Calculated properties

At the DFT (r2SCAN) level, kesterite Ag2ZnGeSe4 shows a vib. free energy (50 K) of 23 meV per atom, a vib. free energy (100 K) of 16 meV per atom, a vib. free energy (200 K) of -10 meV per atom, a vib. free energy (298 K) of -48 meV per atom, a vib. free energy (600 K) of -208 meV per atom and a vib. free energy (1000 K) of -480 meV per atom. According to DFT (r2SCAN), alpha-SrGe(PO4)2 has a max. polar LO freq. of 1230 1/cm. According to DFT (r2SCAN), Mn2ZrS4 (P4122) has an average second-order on-site IFC of Mn atoms of 86 N/m, an average second-order on-site IFC of Zr atoms of 151 N/m and an average second-order on-site IFC of S atoms of 117 N/m. According to DFT (r2SCAN), rhombohedral Ba6SnNb4O18 (R-3m) has a Ba root mean square displacement (1D RMSD) at 298 K of 0.081 Å, a Sn root mean square displacement (1D RMSD) at 298 K of 0.053 Å, a Nb root mean square displacement (1D RMSD) at 298 K of 0.061 Å and an O root mean square displacement (1D RMSD) at 298 K of 0.090 Å.